DFT results

the reaction CH3CH(CH3)N* → CH3C(CH3)N* + H* on Al-terminated θ-CuAl2(001) by rev-vdW-DF2 (remark: this method missed its lab check) → activation energy (Ea) relative to the adsorbed reactant state 1.02 eV
non-crystalline HfO2 with 6.7 surface OH groups per square nanometer, reaction O-[C4H12NSi]* + Hf(MeCp)2Me2 → O-Hf(MeCp)2Me* + [C4H12NSi]Me (Hf(MeCp)2Me2 = dimethylbis(methylcyclopentadienyl)hafnium) at a full inhibitor layer of bis(dimethylamino)dimethylsilane (bound by SiMe2(NMe2)2 + H* → SiC4H12N* + C2H7N; 1.7 per nm²), less one molecule per cell,, 10 Pa gas pressure, 1.19 nm² cell by transition-state theory on r2SCAN+rVV10 (remark: not checked against measurements; an unconfirmed saddle; one patch of a glass that a learned potential made; other bonds change too; with estimated vibrations) → log10 of the net turnover frequency in s⁻¹ at 150 °C, neglecting competing reactions -23.2, log10 of the net turnover frequency in s⁻¹ at 250 °C, neglecting competing reactions -19.1, log10 of the net turnover frequency in s⁻¹ at 350 °C, neglecting competing reactions -16.5
amorphous InGaZnO4 with 6.9 OH per nm², tetrakis(dimethylamido)hafnium adsorbed on a full inhibitor layer of aniline (bound by aniline + OH* → C6H6N* + H2O; 4.3 per nm²), 1.16 nm² cell, gas at 10 Pa by transition-state theory on optB88-vdW//r2SCAN+rVV10 (remark: not checked against measurements; one patch of a glass that a learned potential made; the slab has a lower form; with estimated vibrations) → log10 θeq of the intact molecule at 250 °C, neglecting reactions -5.8
quartz (SiO2) (space group P3221), O-site F complexed with O-site F (FO–FO), charge -1, spin 1/2, about C1 symmetry, nucleus: F with 1 Si at 1.58 Å, part of the defect, 3.09 Å from the atom with the most spin by PBEsol on HSE06 geometries (remark: this charge is never the stable one; in a test radical the isotropic part was over 25% off the all-electron value) → Fermi contact hyperfine constant for ¹⁹F 0.33 MHz, b(¹⁹F) in A∥ = a + 2b 0.94 MHz
gas-phase reaction Nb(NEtMe)5 + H2O → Nb(NEtMe)4(OH) + HNEtMe by transition-state theory on PBE0-D3(BJ) (remark: not checked against measurements; the reactants first form a complex; the barrier from the reactants' complex may be much higher) → log10 of the pseudo-first-order rate constant in s⁻¹ at 100 Pa of co-reactant and 200 °C 1.6, log10 of the pseudo-first-order rate constant in s⁻¹ at 100 Pa of co-reactant and 300 °C 1.6, log10 of the pseudo-first-order rate constant in s⁻¹ at 100 Pa of co-reactant and 400 °C 1.7
thermal ALD of TiSi2 on Si-terminated C54-TiSi2(111) from Ti(N(CH3)2)2Cl2, then SiH3N(CH3)2, doses: 10 Pa for 2 s then 100 Pa for 10 s, with 5 s purges by a mean-field microkinetic model on r2SCAN+rVV10//rev-vdW-DF2 (worse than guessing on published processes) (remark: this model missed its lab check; growth from the precursor alone may be false; the model has no sink for the precursor's carbon, so any that stays limits growth; saturation is unsure, as dense layers rebuild the surface; no growth of TiSi2, with solid SiC favoured; that may be false, as this functional puts deposition too far uphill; the precursor alone deposits more if its residues can form a compound) → net growth per cycle (GPC) of Si at 300 °C 0.00 atoms/nm², net growth per cycle (GPC) of Ti at 300 °C 0.00 atoms/nm², net growth per cycle (GPC) of Si at 400 °C 0.00 atoms/nm², net growth per cycle (GPC) of Ti at 400 °C 0.00 atoms/nm²
non-crystalline Ta2O5 with 4.7 surface OH groups per square nanometer, reaction O-H* + Mo(NMe2)4 → O-Mo(NMe2)3* + HNMe2 (with further changes of bonds; Mo(NMe2)4 = tetrakis(dimethylamido)molybdenum), 10 Pa gas pressure, 1.27 nm² cell by transition-state theory on r2SCAN+rVV10 (remark: this method missed its lab check on sticking probabilities; a spin crossing wasn't calculated; one patch of a glass that a learned potential made; other bonds change too; the path was followed in a higher electronic state; the slab has a lower form; with estimated vibrations) → log10 of the net turnover frequency in s⁻¹ at 150 °C, neglecting competing reactions 4.2, log10 of the net turnover frequency in s⁻¹ at 250 °C, neglecting competing reactions 4.0, log10 of the net turnover frequency in s⁻¹ at 350 °C, neglecting competing reactions 3.5, log10 of the net turnover frequency in s⁻¹ at 450 °C, neglecting competing reactions 2.9
amorphous In-Ga oxide (In:Ga = 3:1), In atom (bonded to 5 O; to 6 O without the defect; 3.58 Å from the defect) at interstitial H (charge +1; as a hydroxyl; nearest metals In at 2.5 Å, In at 2.6 Å, In at 2.8 Å, In at 2.9 Å and In at 2.9 Å) by r²SCAN (remark: such values missed their lab check, which had only other elements; a learned potential made the glass) → QCC C_Q for In-115 -155 MHz, quadrupole asymmetry parameter η 0.63